Within r²SCAN, the P63mc phase of ZnO incorporating 1.2×10²¹ P atoms per cm³ in place of 2.78% of its Zn atoms (periodic array of neutral dopants, at the undoped r2SCAN lattice, site symmetry m, no spin-orbit coupling) (remark: not checked against measurements; another form is close in energy, and other methods may prefer it) is found to have a Fermi energy measured from the bottom of the conduction band for rigid filling of the undoped host bands with as many electrons of 1.216 eV and a Fermi-level DOS of the undoped crystal in the rigid-band approximation (RBA) at the same electron density n of 2e+21 per eV per cm³. Within binary-encounter-Bethe (BEB) theory on G0W0 levels//ωB97X-D3(BJ), gaseous PbO (name: lead monoxide) (remark: not checked against measurements; too low, as an outer core shell is left out) is found to have an electron ionization (EI) cross-section peak energy of 66 eV.